DFT results

With r2SCAN, we obtain for BaBi(PO4)2 (P-3) a hole effective mass in the ab plane of 18 m_e. With r2SCAN, we obtain for the 193Ir Mössbauer spectrum of Ba2RhIrZn6 (R-3m) an Ir quadrupole splitting of 1.54 mm/s, a principal EFG component V_zz at the Ir site of 9.99 ×10²¹ V/m² and a (V_xx − V_yy)/V_zz at the Ir site of 0.00. With r2SCAN+U+rVV10, we obtain for LiFe2Br8 (P-1) a magnetization M of 0.00 μB/atom. Calculations on BaMnAsO6 (P312) with HSE06 yield a max. abs. magnetic moment per Mn atom (within atomic spheres) of 2.51 Bohr magnetons and a max. abs. magnetic moment per O atom (within atomic spheres) of 0.15 Bohr magnetons.